Simulation summary

## hexagonal calcium zinc oxysulfide (P6₃mc)
DFT (r2SCAN) results
shear modulus: 38 GPa
Young's modulus: 98 GPa

## tetragonal CaZr₂Ir₂ (I4/mmm)
DFT (r2SCAN) results
shear modulus: 33 GPa
Young's modulus: 91 GPa

## tetragonal Cd₂TeSe (P4̄m2)
r2SCAN+rVV10 results
shear modulus: 14 GPa
Young's modulus: 38 GPa

## PbBi (P-6m2)
DFT (r2SCAN) results
shear modulus: 10 GPa
Young's modulus: 28 GPa